Simulation summary

| crystal | system | functional | remark | result |
|---|---|---|---|---|
| CoI* on Al/Co-terminated CoAl(110) | - | rev-vdW-DF2 | the program warned about an electronic state | shortest bond from adsorbate Co to surface Co 2.20 Å; closest Co(ads)–Al(surf) contact 2.54 Å; closest I(ads)–Co(surf) contact 2.65 Å; closest I(ads)–Al(surf) contact 3.10 Å; Co-I bond length of the adsorbed species 3.05 Å |
| Co(CO) adsorbed on Co(0001) | - | rev-vdW-DF2 | - | shortest bond from adsorbate Co to surface Co 2.25 Å; closest C(ads)–Co(surf) contact 1.88 Å; Co-O bond length of the adsorbed species 2.08 Å; C-O bond length of the adsorbed species 1.25 Å |
| Co(CH3C(O)CHC(CH2)O)(acac) adsorbed on Co/Si-terminated CoSi(100) | acac: acetylacetonate | rev-vdW-DF2 | - | shortest bond from adsorbate Co to surface Co 2.69 Å; closest Co(ads)–Si(surf) contact 2.81 Å; closest C(ads)–Si(surf) contact 1.99 Å; closest O(ads)–Co(surf) contact 2.01 Å; closest C(ads)–Co(surf) contact 2.06 Å; closest O(ads)–Si(surf) contact 1.80 Å |